DFT results

MoN (molybdenum nitride) (Pnma), C bound to the N vacancy, C neighboring 6 Mo, incl. N vacancy formation, μ_C from CH4 with H2 as product, μ_N from pure N | PBEsol on rescaled r2SCAN geometries (remark: not checked against measurements; the defect's cell may have distorted, which slightly raises its energy) | energy of solution ΔE_sol (ZPE not included) 2.56 eV | heat of solution with the ZPE correction calculated in r2SCAN 2.02 eV
baddeleyite-type HfO2, vacancy-H pair (Va_O–H_i), O site type: 3 × Hf at mean 2.08 Å, spin polarization 0 μB at q = +3 and 1 μB at q = +2 | DD-r2SCAN (remark: one charge is never the lowest (negative U); the pair isn't bound at some charges; from an extrapolated curve; such barriers missed their lab check, and real ones can be far lower) | classical barrier for electron capture at charge state +3 (configuration-coordinate diagram) 0.42 eV
bare hexagonal La2O3(0001), etch step F2(g) → F (on 2 La and 1 O) + F (on 3 La), with the surface's La-O formed (F2 breaking its F-F bond), 1.20 nm² cell | r2SCAN+rVV10 (remark: charges from the smooth valence density) | summed Bader partial charge of the atoms supplied by the gas (after reaction, before product desorption) -1.11 e
SiCl2N(CH3)2(ads) → N(CH3)2(ads) + SiCl2(ads) on HfSi(210) (Si termination, cell axes b < c < a) | optB88-vdW//rev-vdW-DF2 (remark: not checked against measurements) | reaction energy relative to isolated adsorbed species, without coadsorbate interactions 0.39 eV